monoclinic hafnium oxide (P2₁/c), pair made of indium at the hafnium position and interstitial lithium, charge +1, spin 1/2, about C1 symmetry, nucleus: O with 3 Hf at 2.04 to 2.12 Å, 2.78 Å from the atom with the most spin by HSE06 -> Fermi contact hyperfine coupling a_iso of ¹⁷O -3.93 MHz, ¹⁷O dipolar hyperfine coupling T (A∥ = a_iso + 2T) -5.05 MHz, ¹⁷O NQCC 0.66 MHz, EFG asymmetry (Vxx − Vyy)/Vzz 0.70, Voronoi spin population of the atom 0.028 electrons, integrated s spin density inside the atomic PAW sphere 0.001 electrons
4H-silicon carbide (P6₃mc), rhenium at the silicon position, hexagonal Si position in the 4H lattice, charge q = +1, 2 unpaired e⁻, free-carrier scattering omitted, directional avg. by r2SCAN + T-matrix and Boltzmann transport (remark: this method missed its lab check on dopants that give free carriers; the defect's scattering is probably a little low; leaves out scattering by the defect's spin or reorientation) -> lattice thermal conductivity at room temperature for a defect concentration of 1 × 10¹⁷ cm⁻³ 421 W/m·K, 300 K lattice thermal conductivity at a defect density of 1E18 cm-3 383 W/m·K, lattice thermal conductivity (LTC) with 1 × 10^19 defects/cm^3 at room temperature 288 W/m·K, lattice thermal conductivity (LTC) with 1 × 10^20 defects/cm^3 at room temperature 135 W/m·K
Cu(P(CH3)3)(acac) adsorbed on Al-terminated θ-CuAl2(001) precovered with 5.5 CH3 per nm², 1.83 nm² cell, acac: acetylacetonate by RPBE//rev-vdW-DF2 (remark: the same calculation in rev-vdW-DF2 missed its lab check on clean surfaces; the surface itself rearranges; the layer rearranges into a higher form than its reference, and a lower one may exist; it may split as it lands; a bond is so stretched that an adsorbate may be little more than its pieces; the clean surface was searched harder than the layer) -> change in adsorption energy relative to the clean surface (positive = weaker binding) 2.15 eV
wurtzite aluminum nitride (P6₃mc), pair made of sulfur at the nitrogen position and sulfur at the nitrogen position, charge -1, spin 1/2, about Cs symmetry, nucleus: Al with 4 N at 1.86 to 1.89 Å, 4.96 Å from the atom with the most spin, mean of 2 alike by PBEsol on HSE06 geometries (remark: the isotropic part lacks core polarization) -> ²⁷Al Fermi contact coupling A_iso 37.9 MHz, ²⁷Al anisotropic hyperfine constant b (A∥ = a + 2b) 1.18 MHz